LDA predicts that an InPS2Se2(100) slab (C2) (11.8 Å thick film) has a conduction band minimum below the vacuum level of 4.48 eV.
HSE06 gives a FeN4(110) slab (P-1) (5.3 Å thick film) (remark: doubtful) a conduction band minimum below the vacuum level of 5.18 eV.
r2SCAN+rVV10 predicts that a neutral vacant In site (Va_{In}) in a sheet of InGa3Se4 (32-atom host supercell) (remark: doubtful) has a conduction band minimum below the vacuum level of 6.00 eV.
GGA-PBEsol predicts that a FrNa2Bi(010) slab (Pmmn) (7.6 Å thick film) has a conduction band minimum below the vacuum level of 2.57 eV.
r²SCAN gives a sheet of Pt2S3Se (P2/m) (2 layers) a conduction band minimum below the vacuum level of 4.74 eV.
GGA-PBEsol predicts that a BaMgS2(100) slab (Pnma) (3.6 Å thick film) has a conduction band minimum below the vacuum level of 2.27 eV.
HSE06 gives an In2PAs(100) slab (Pca21) (7.3 Å thick film) a conduction band minimum below the vacuum level of 3.71 eV.
rev-vdW-DF2 gives a freestanding sheet of Pb2Bi2S5 (P-3m1) (2-layer) a conduction band minimum below the vacuum level of 5.46 eV.
HSE06 gives the (110) surface of HfV2O6 (C2/m) (6.5 Å film) a conduction band minimum below the vacuum level of 4.01 eV.
HSE06 predicts that the (001) surface of CdZrF6 (Fm-3m) (12.7 Å film) has a conduction band minimum below the vacuum level of 3.57 eV.
MS1 gives a Ga2AlB2P5(010) slab (Cm) (3.5 Å thick film) a conduction band minimum below the vacuum level of 3.81 eV.
N12-SX predicts that a Mg3SSe2(010) slab (Cc) (6.2 Å thick film) has a conduction band minimum below the vacuum level of 2.58 eV.
HSE06 gives a RbK2P(110) slab (Fm-3m) (16.8 Å thick film) a conduction band minimum below the vacuum level of 1.80 eV.
r2SCAN+SOC gives the (11-20) surface of NaLuSe2 (R-3m) (6.0 Å film) a conduction band minimum below the vacuum level of 2.85 eV.
WC gives a Cd2Zn3S5(010) slab (Cm) (7.8 Å thick film) a conduction band minimum below the vacuum level of 4.05 eV.
HSE06 gives a RuBiO4(001) slab (P21/c) (7.3 Å thick film) (remark: doubtful) a conduction band minimum below the vacuum level of 5.19 eV.